## Rh2FeGe [I4/mmm], moments aligned ↑↑↓
DFT-PBEsol results
⟨dNN⟩: 2.598 Å

## Pd8MoV [P4/m], lattice fixed to that of VMoNi8
DFT (r2SCAN) results
⟨dNN⟩: 2.476 Å
average Pd-site bond length (12 nearest neighbors): 2.502 Å

## VGe2 [P6222], +3.6% biaxial strain in the (11-20) plane, other dimensions held
DFT (r2SCAN) results
⟨dNN⟩: 2.657 Å
shortest center-to-vertex distance in the V coordination polyhedron: 2.665 Å
longest V bond length in the first coordination shell: 2.884 Å

## HgCdSeTe [Pmm2], under biaxial strain of +3% in the (010) plane, other dimensions fixed
DFT (r2SCAN) results
⟨dNN⟩: 2.774 Å
shortest center-to-vertex distance in the Hg coordination polyhedron: 2.785 Å
longest Hg bond length in the first coordination shell: 2.862 Å

## PuPd2Si2 [I4/mmm], +2.4% biaxial strain in the (110) plane, other dimensions held
DFT-PBEsol results
⟨dNN⟩: 2.572 Å
shortest center-to-vertex distance in the Si coordination polyhedron: 2.402 Å
longest Si bond length in the first coordination shell: 2.483 Å

## Ga4SrBaO8 [P1], lattice fixed to that of BaSrAl4O8
DFT-PBEsol results
⟨dNN⟩: 1.928 Å
average Ga-site bond length (4 nearest neighbors): 1.836 Å

## AuRu5 [P4/mmm], lattice fixed to that of Pt5Au
DFT (r2SCAN) results
⟨dNN⟩: 2.686 Å
average Ru-site bond length (12 nearest neighbors): 2.782 Å

## PbI2, free-standing 2D crystal, biaxial in-plane strain ε = +1%
DFT (r2SCAN) results
⟨dNN⟩: 3.264 Å
thickness d from the bottommost to the topmost atom: 3.675 Å
shortest center-to-vertex distance in the Pb coordination polyhedron: 3.264 Å
longest Pb bond length in the first coordination shell: 3.264 Å

## Pd3ScCd2 [P4/mmm], lattice fixed to that of Mg2ScPd3
DFT-PBEsol results
⟨dNN⟩: 2.749 Å
average Cd-site bond length (14 nearest neighbors): 2.954 Å

## SrMoFeP2 [I-4m2], spins 120° spiral
DFT-PBEsol results
⟨dNN⟩: 2.513 Å

## ZrHf3Sb2As2 [P-3m1], under biaxial strain of +3% in the (10-10) plane, other dimensions fixed
DFT (r2SCAN) results
⟨dNN⟩: 2.767 Å
shortest center-to-vertex distance in the Sb coordination polyhedron: 2.976 Å
longest Sb bond length in the first coordination shell: 3.038 Å

## Bi2Te3 [Fdd2], under biaxial strain of +2% in the (100) plane, other dimensions fixed
DFT-PBEsol results
⟨dNN⟩: 3.040 Å
shortest center-to-vertex distance in the Bi coordination polyhedron: 3.002 Å
longest Bi bond length in the first coordination shell: 3.360 Å

## ZnAu3Y4 [P4/mmm], under biaxial strain of -3% in the (001) plane, other dimensions fixed
DFT (r2SCAN) results
⟨dNN⟩: 3.030 Å
shortest center-to-vertex distance in the Au coordination polyhedron: 3.021 Å
longest Au bond length in the first coordination shell: 3.634 Å

## CSi4 [Imm2], under biaxial strain of +4.5% in the (001) plane, other dimensions fixed
DFT (r2SCAN) results
⟨dNN⟩: 2.109 Å
shortest center-to-vertex distance in the C coordination polyhedron: 1.962 Å
longest C bond length in the first coordination shell: 2.110 Å

## SrPtPb [P213], +3% biaxial strain in the (001) plane, other dimensions held
DFT (r2SCAN) results
⟨dNN⟩: 2.870 Å
shortest center-to-vertex distance in the Pt coordination polyhedron: 2.725 Å
longest Pt bond length in the first coordination shell: 2.729 Å

## VSn [P6/mmm], +2% biaxial strain in the (10-10) plane, other dimensions held
DFT (r2SCAN) results
⟨dNN⟩: 2.769 Å
shortest center-to-vertex distance in the V coordination polyhedron: 2.733 Å
longest V bond length in the first coordination shell: 2.843 Å

## GaNaCl3Br [P1], lattice fixed to that of AgGaCl3Br
DFT-PBEsol results
⟨dNN⟩: 2.287 Å
average Na-site bond length (4 nearest neighbors): 2.704 Å

## Re2Nb2S5Te3 [P3m1], under biaxial strain of +2% in the (0001) plane, other dimensions fixed
r2SCAN+D3(BJ) results
⟨dNN⟩: 2.542 Å
shortest center-to-vertex distance in the Re coordination polyhedron: 2.395 Å
longest Re bond length in the first coordination shell: 2.686 Å

## CaLu3Se4 [Cmmm], on the lattice of CaLa3Se4
DFT-PBEsol results
⟨dNN⟩: 2.956 Å
average Lu-site bond length (6 nearest neighbors): 2.968 Å

## ordered VS1.5Se0.5 [P3m1], lattice fixed to that of Cr2S3Se
r2SCAN+D3(BJ) results
⟨dNN⟩: 2.335 Å
average V-site bond length (6 nearest neighbors): 2.348 Å

## Zn8Pt [I4/mmm], under biaxial strain of +2% in the (001) plane, other dimensions fixed
DFT (r2SCAN) results
⟨dNN⟩: 2.720 Å
shortest center-to-vertex distance in the Zn coordination polyhedron: 2.718 Å
longest Zn bond length in the first coordination shell: 2.787 Å

## MnFe4Pd2Ni [P4/mmm], +2.4% uniaxial strain along [100], other dimensions held
DFT (r2SCAN) results
⟨dNN⟩: 2.616 Å
shortest center-to-vertex distance in the Ni coordination polyhedron: 2.528 Å
longest Ni bond length in the first coordination shell: 2.734 Å

## ScSbSe3 [P21/m], +1.6% biaxial strain in the (001) plane, other dimensions held
HSE06+D3 results
⟨dNN⟩: 2.672 Å
shortest center-to-vertex distance in the Sc coordination polyhedron: 2.695 Å
longest Sc bond length in the first coordination shell: 2.841 Å

## CCl3F3Ge [C2/m], lattice fixed to that of CCl3F3Si
HSE06+D3 results
⟨dNN⟩: 1.711 Å
average Ge-site bond length (4 nearest neighbors): 2.081 Å